DFT results

| Formula | Case | Theory | Remark | Result |
|---|---|---|---|---|
| Si dangling bond back-bonded to two Si and one O near the SiO₂/Si(001) interface | 1.2 Å into the Si from interface 1, total charge -1, reaction: Si-H → bare Si + H in a nearby bond | hybrid DFT (HSE06) | one path at one site in one model; a carrier stays in the bands, so the reacting atoms have another charge; this method missed its lab check | forward activation energy 2.92 eV; energy of the transition state relative to the final state 0.51 eV; reaction energy, ΔE 2.40 eV |
| an O vacancy near the interface of amorphous Al2O3 on amorphous InGa3Zn2O8 | 5.2 Å into the amorphous Al2O3 from interface 1, total charge +2, reaction: H in the O vacancy + H on a nearby anion → the vacancy + H2 | HISS | one path at one site in one model; the H2 is bound to the site; the reactants have a lower arrangement; not checked against measurements | forward activation energy 1.20 eV |
| ordinary Zr–O bond in the vicinity of the interface of amorphous ZrO₂ on amorphous SiO₂ | 2.1 Å into the amorphous ZrO2 from interface 1, total charge 0, reaction: Zr-O + H2 → Zr-H + H-O | hybrid DFT (HSE06) | one path at one site in one model; not checked against measurements | forward activation energy 2.16 eV; energy of the transition state relative to the final state 0.34 eV; reaction energy, ΔE 1.83 eV |
| silicon dangling bond with three oxygen back bonds near the interface between SiO₂ and the polar surfaces of 4H-SiC | 4.6 Å into the amorphous SiO2 from interface 1, the Si face, (0001), of 4H-SiC against SiO2, total charge 0, reaction: Si• + HF → Si-F + H | RPBE | one path at one site in one model; the released atom ends up bonded, not free; an end point may not be fully relaxed; more than one step, with one saddle converged; the reactants have a lower arrangement; not checked against measurements | forward activation energy 0.85 eV |
| nitrogen vacancy near the SiO₂/GaN(1-100) interface | 1.7 Å into the GaN from interface 1, total charge +2, reaction: H in the N vacancy → the vacancy + H on a nearby anion | HISS | one path at one site in one model; not checked against measurements | forward activation energy 1.96 eV; energy of the transition state relative to the final state 1.85 eV; reaction energy, ΔE 0.11 eV |
| V_O defect in the interface region of a-Al₂O₃ on a-In₃GaZn₂O₈ | 0.4 Å into the amorphous Al2O3 from interface 2, total charge +2, reaction: H in the O vacancy + H on a nearby anion → the vacancy + H2 | DFT (r2SCAN) | one path at one site in one model; not checked against measurements | forward activation energy 0.78 eV; energy of the transition state relative to the final state 0.29 eV; reaction energy, ΔE 0.49 eV |
| dangling-bond center As2O≡In• near the interface between HfO₂ and an In-terminated InAs(001) substrate | 0.3 Å into the InAs from interface 1, the upper cation-terminated (001) face of InAs against HfO2, total charge +1, reaction: In-H + H on an anion → bare In + H2 | hybrid DFT (HSE06) | one path at one site in one model; an end point may not be fully relaxed; not checked against measurements | forward activation energy 0.83 eV |
| a regular Ge-Ge bond near the interface of nitrided GeO2 on Ge(001) | 1.1 Å into the Ge from interface 2, total charge 0, reaction: among the atoms of Ge-Ge + HF, a step that breaks Ge-Ge and F-H and forms Ge-H, Ge-H and Ge-F | hybrid DFT (HSE06) | one path at one site in one model; a more direct path may be much lower; not checked against measurements | forward activation energy 1.90 eV; energy of the transition state relative to the final state 1.13 eV |
| As dangling bond (backed by one Al, one Ga and one In) near the interface of Al₂O₃ on As-terminated In₀.₅Ga₀.₅As(001) | 1.0 Å into the In0.5Ga0.5As from interface 2, the lower As-terminated (001) face of In0.5Ga0.5As against Al2O3, total charge 0, reaction: As• + H2 → As-H + H | LC-ωPBE | one path at one site in one model; the dangling bond's spin starts on another atom; the released atom ends up bonded, not free; not checked against measurements | forward activation energy 1.09 eV; energy of the transition state relative to the final state 0.56 eV; reaction energy, ΔE 0.53 eV |
| a Si dangling bond (backed by two Si and one O) near the interface of HfSiO4 on Si(001) | 0.6 Å into the Si from interface 2, the lower (001) face of Si against HfSiO4, total charge +1, reaction: Si-H + H in a bond of the channel → bare Si + H2 | HISS | one path at one site in one model; the same calculation in HSE06 missed its lab check | forward activation energy 2.00 eV; energy of the transition state relative to the final state 1.05 eV; reaction energy, ΔE 0.95 eV |
| O vacancy near the monoclinic-HfO₂(001)/amorphous-SiO₂ interface | 0.5 Å into the monoclinic HfO2 from interface 2, total charge +1, reaction: H in the O vacancy → the vacancy + H on a nearby anion | hybrid DFT (HSE06) | one path at one site in one model; not checked against measurements | forward activation energy 2.49 eV; energy of the transition state relative to the final state 0.44 eV; reaction energy, ΔE 2.05 eV |
| near-interface Ge dangling-bond defect backed by one Ge and two Si at SiO₂ on relaxed Si₀.₂₅Ge₀.₇₅(001) | 1.4 Å into the Si0.25Ge0.75 from interface 1, total charge +1, reaction: Ge-H + H in a bond of the channel → bare Ge + H2 | HISS | one path at one site in one model; the reactants have a lower arrangement; the same calculation in HSE06 missed its lab check | forward activation energy 0.95 eV; reaction energy, ΔE -0.01 eV |
| dangling-bond center Ga2Al≡As• near the interface between Al₂O₃ and an As-terminated GaAs(001) substrate | 1.0 Å into the GaAs from interface 2, the lower As-terminated (001) face of GaAs against Al2O3, total charge +1, reaction: among the atoms of As-H + H in a bond of the channel, a step that breaks As-Al and As-H and forms As-H and Ga-As | HISS | one path at one site in one model; a more direct path may be much lower; not checked against measurements | forward activation energy 0.78 eV; energy of the transition state relative to the final state 1.84 eV |
| oxygen vacancy (V_O) close to the interface between amorphous SiO₂ and amorphous InGaZnO₄ (model 2) | 5.4 Å into the amorphous SiO2 from interface 1, total charge 0, reaction: Si-Si + a free H atom → Si• + H-Si, or a bridge of H | LC-ωPBE | one path at one site in one model; the start was held apart, and is no minimum; a doubtful saddle; no saddle lies above both ends; not checked against measurements | forward activation energy 0.00 eV |
| Si dangling bond back-bonded to two Si and one O near the Al₂O₃/Si(001) interface | 0.6 Å into the Si from interface 1, the upper (001) face of Si against Al2O3, total charge +1, reaction: Si-H + H in a bond of the channel → bare Si + H2 | HISS | one path at one site in one model; an end point may not be fully relaxed; more than one step, with one saddle converged; the same calculation in HSE06 missed its lab check | forward activation energy 1.08 eV |
| a Si dangling bond (backed by two Ge and one O) near the interface of HfO2/SiO2 on Si0.75Ge0.25(001) strained to Si | 0.4 Å into the Si0.75Ge0.25 from interface 4, the lower (001) face of Si0.75Ge0.25 against SiO2, total charge 0, reaction: among the atoms of Si-Cl + H2O, a step that breaks Si-Cl and forms Si-O, Hf-Cl and Cl-H | hybrid DFT (HSE06) | one path at one site in one model; a more direct path may be much lower; the reactants have a lower arrangement; not checked against measurements | forward activation energy 0.36 eV |
| SiO2 on Si0.75Ge0.25(001) strained to Si | Si dangling bond (backed by two Si and one Ge, a model of the Pb1 centre) near the interface, 1.0 Å into the Si0.75Ge0.25 from interface 1, total charge 0, reaction: Si• + HF → Si-F + H | RPBE | one path at one site in one model; a route with other bond changes is lower; an end point may not be fully relaxed; more than one step, with one saddle converged; the path dips below its start; not checked against measurements | forward activation energy 1.71 eV |
| an O vacancy near the interface of Al2O3 on GaN(0001) | 2.7 Å into the amorphous Al2O3 from interface 1, the Ga face, (0001), of GaN against Al2O3, total charge 0, reaction: the O vacancy + H2 → 2 H on its cations | r2SCAN+rVV10 | one path at one site in one model; the reactants have a lower arrangement; not checked against measurements | forward activation energy 0.09 eV; reaction energy, ΔE -1.67 eV |
| dangling bond on an As atom bonded to three Ga, near the HfO₂–GaAs(110) interface | 1.2 Å into the GaAs from interface 2, the lower (110) face of GaAs against HfO2, total charge 0, reaction: As• + H2 → As-H + H | LC-ωPBE | one path at one site in one model; the dangling bond's spin starts on another atom; the released atom ends up bonded, not free; not checked against measurements | forward activation energy 1.10 eV; energy of the transition state relative to the final state 1.35 eV; reaction energy, ΔE -0.25 eV |
| a regular Al-O bond near the interface of amorphous Al2O3 on amorphous InGaZn4O7 | 1.3 Å into the amorphous Al2O3 from interface 2, total charge 0, reaction: Al-O + H2 → Al-H + H-O | hybrid DFT (HSE06) | one path at one site in one model; more than one step, with one saddle converged; not checked against measurements | forward activation energy 2.29 eV; energy of the transition state relative to the final state 0.39 eV |
| near-interface trivalent silicon (two N back bonds, one O back bond), Si₄O₅N₂ on Si(001) | 4.1 Å into the amorphous Si4O5N2 from interface 1, total charge 0, reaction: Si-Cl + H2O → Si-OH + HCl | HISS | one path at one site in one model; an end point may not be fully relaxed; the path dips below its start; not checked against measurements | forward activation energy 0.78 eV; reaction energy, ΔE -0.06 eV |
| Si dangling bond with one back bond each to Ge, O and Si near the SiO₂/Si₀.₅Ge₀.₅(001) interface (Si₀.₅Ge₀.₅ strained to Si) | 0.7 Å into the Si0.5Ge0.5 from interface 2, total charge +1, reaction: among the atoms of Si-H + H on an anion, a step that breaks O-H and forms H-H | HISS | one path at one site in one model; a more direct path may be much lower; the H2 is bound to the site; the same calculation in HSE06 missed its lab check | forward activation energy 0.27 eV; energy of the transition state relative to the final state 0.08 eV |
| host-network oxygen near the interface of a-In₂O₃ covered by a-HfO₂ | 1.7 Å into the amorphous HfO2 from interface 2, total charge +1, reaction: O-H → H on another O, sought towards the channel's middle | DFT (r2SCAN) | one path at one site in one model; not checked against measurements | forward activation energy 0.12 eV |
| a Ge dangling bond (backed by two Ge and one O) near the interface of Al2O3 on Ge(001) | 0.3 Å into the Ge from interface 2, the lower (001) face of Ge against Al2O3, total charge 0, reaction: Ge• + HF → Ge-F + H | hybrid DFT (HSE06) | one path at one site in one model; the released atom ends up bonded, not free; the start is hardly a minimum; not checked against measurements | forward activation energy 0.00 eV; reaction energy, ΔE -0.21 eV |
| a Si dangling bond (backed by three Si) near the interface of Si2N2O on Si(001) | 1.0 Å into the Si from interface 2, total charge 0, reaction: Si• + H2 → Si-H + H | DFT (r2SCAN) | one path at one site in one model; the released atom ends up bonded, not free; an end point may not be fully relaxed; the same calculation in HSE06 missed its lab check | forward activation energy 0.80 eV |
| an O vacancy near the interface of amorphous HfO2 on amorphous InGa3Zn2O8 | 1.0 Å into the amorphous HfO2 from interface 1, total charge 0, reaction: the O vacancy + H2 → 2 H on its cations | hybrid DFT (HSE06) | one path at one site in one model; the H2 is bound to the site; an end point may not be fully relaxed; more than one step, with one saddle converged; the reactants have a lower arrangement; not checked against measurements | forward activation energy 0.10 eV |
| V_O defect in the interface region of a-ZrO₂ on a-Al₂O₃ | 0.1 Å into the amorphous Al2O3 from interface 1, total charge +1, reaction: H in the O vacancy → the vacancy + H on a nearby anion | HISS | one path at one site in one model; an end point may not be fully relaxed; the reactants have a lower arrangement; not checked against measurements | forward activation energy 2.33 eV; reaction energy, ΔE 1.55 eV |
| an O vacancy near the interface of amorphous HfO2 on amorphous In3GaZn2O8 | 5.1 Å into the amorphous HfO2 from interface 1, total charge +1, reaction: H in the O vacancy → the vacancy + H on a nearby anion | DFT (r2SCAN) | one path at one site in one model; may include a change elsewhere in the stack; a lower spin state wasn't relaxed; not checked against measurements | forward activation energy 2.63 eV |
| C dangling bond back-bonded to three Si atoms near the Al₂O₃/4H-SiC(0001) interface | 0.9 Å into the 4H-SiC from interface 2, the C face, (000-1), of 4H-SiC against Al2O3, total charge 0, reaction: C• + H2 → C-H + H | DFT (r2SCAN) | one path at one site in one model; the released atom ends up bonded, not free; the start is hardly a minimum; the same calculation in HSE06 missed its lab check | forward activation energy 0.02 eV |
| V_O defect in the interface region of a-HfO₂ on a-InGaZnO₄ | 2.6 Å into the amorphous InGaZnO4 from interface 2, total charge +1, reaction: H in the O vacancy → the vacancy + H on a nearby anion | DFT (r2SCAN) | one path at one site in one model; not checked against measurements | forward activation energy 1.62 eV; energy of the transition state relative to the final state 1.42 eV; reaction energy, ΔE 0.19 eV |